First-principles data

GaNiZr (space group #189) | r²SCAN | unscreened plasma energy of free electrons 2.86 eV | least unscreened plasma energy over polarisations 0.90 eV | lowest plasmon 16.35 eV | sunlight absorbed by an opaque piece 45 % | daylight through a 10 nm film 16 % | width of hyperbolic range 0.36 eV